PBEsol gives a neutral interstitial copper atom in MoSi3C4 (P3m1, trigonal) (periodic cell with 32 atoms) a largest shift of a host atom of 0.181 Å. HSEsol predicts that Pb4SnSe3Te2 (R3m, rhombohedral) has a calculated smallest direct gap of 0.784 eV. PBE+D3(BJ) gives a neutral missing tellurium atom (site 2 of 2) in Mo2SSeTe2 (P3m1, trigonal) (periodic cell with 24 atoms) a mean outward shift of the defect site's first shell of neighbours of -0.048 Å and a largest shift of a host atom of 0.071 Å. PBE gives a (100) slab of PdAu (P4/nmm, tetragonal) (thickness t = 7.2 Å) a surface energy of 1.25 J/m². PBEsol predicts that a neutral missing gallium atom in In2GaAlN4 (P3m1, trigonal) (32-atom cell, chemical potentials of the pure elements) (remark: doubtful: it includes the strain energy of another functional's geometry) has a formation energy of 6.99 eV. LDA predicts that a neutral antimony antisite on the tellurium site (next to 3 Ge and 3 Sb) in a sheet of GeSb2Te4 (GST-124) (periodic cell with 28 atoms) (remark: doubtful) has a work function of 5.31 eV. PBE gives Mn3GaN (manganese gallium nitride) (Pm-3m, cubic) a density of states within about 0.4 eV of the Fermi level of 0.671 states/eV per atom, a spin polarisation near the Fermi level of -19.75 % and a largest spin moment on one atom of 1.006 μB. Experiment gives Mn3GaN (cubic, Pm-3m) an ordered moment of 2.34 μB (for Mn, 4.2 K). PET-OMAD-S+D3(BJ) (machine-learned potential) predicts that phenacite-type trigermanium tetranitride has a volume of 12.2 Å³ per atom. AM05 gives InAlGa2AsPSb2 (Cm, monoclinic) a hole mass (harmonic mean over directions) of 0.082 m_e and an energy of mixing from InGa3AsPSb2 and InAl3AsPSb2 in the Cm structure of -6.684 meV/atom. r2SCAN+SOC gives a (11-20) slab of TaWN2 (P-6m2, hexagonal) (thickness t = 7.3 Å) a work function of 4.66 eV. PBE+D3(BJ) gives a (010) slab of AlGaAs2 (Cm, monoclinic) (thickness t = 7.9 Å) (remark: doubtful: it includes the strain energy of another functional's geometry) a surface energy of 0.82 J/m². RPBE predicts that orthorhombic nickel monosilicide (Pnma, orthorhombic) has a density of states within about 0.4 eV of the Fermi level of 0.288 states/eV per atom. LDA predicts that a (100) slab of Co3Al8 (C2/m, monoclinic) (thickness t = 8.0 Å) has a surface energy of 1.05 J/m². PBE gives a (11-20) slab of MgSnSTe (R3m, rhombohedral) (thickness t = 6.1 Å) an ionization energy of 4.79 eV. PBE predicts that the (001) surface of Ni3Ga4 (C2/m) (13.9 Å film) has a calculated band gap of 0.00 eV. MACE-MPA-0 (machine-learned potential) gives a germanium-on-silicon substitution (next to 1 Nb, 5 Si, 1 Ta and 3 Ti) in TaNbTiSi6 (P2, monoclinic) (on 1 of 24 sublattice sites) a substitution energy of 0.47 eV. r2SCAN gives a (100) slab of WMoN2 (Imm2, orthorhombic) (thickness t = 4.3 Å) a density of states within about 0.2 eV of the Fermi level of 0.657 states/eV per atom. PBEsol predicts that ZnCdS2 (P-4m2, tetragonal) has a density of 4.604 g/cm³, a mean distance to the nearest neighbour of 2.380 Å, a mean distance from Cd to its 4 nearest neighbours of 2.508 Å and a mean distance from Zn to its 4 nearest neighbours of 2.338 Å. LDA gives an indium-on-lead substitution in TaPbS2 (P63/mmc, hexagonal) (on 1 of 8 sublattice sites) a lattice constant a of 3.299 Å, a lattice constant c of 17.62 Å, a mean distance from the doped site to its 2 nearest neighbours of 2.854 Å and a change in volume per atom of -0.314 %. LDA gives a (110) slab of Nb2Cr2CN (P4mm, tetragonal) (thickness t = 8.6 Å) (remark: doubtful) a work function of 4.45 eV. PBE predicts that a (010) slab of AlTaO4 (aluminum orthotantalate) (C2/c, monoclinic) (thickness t = 10.0 Å) (remark: doubtful: it includes the strain energy of another functional's geometry) has a surface energy of 1.50 J/m². r2SCAN+D4 predicts that a 2D form of skippenite (Bi2Se2Te) (R-3m, rhombohedral) (3 monolayers) has an ionization energy of 5.80 eV. PBE predicts that a (100) slab of TaNbP2 (Imm2, orthorhombic) (thickness t = 8.3 Å) has a surface energy of 2.41 J/m². PBE predicts that a neutral missing phosphorus atom (next to 3 Al and 1 In) in In2AlP3 (P3m1, trigonal) (periodic cell with 24 atoms) (remark: doubtful: the moment doesn't fit the electron count, so bands are partly filled on this k-mesh) has a net spin moment of the cell of 0.776 μB and a largest spin moment on one atom of 0.039 μB.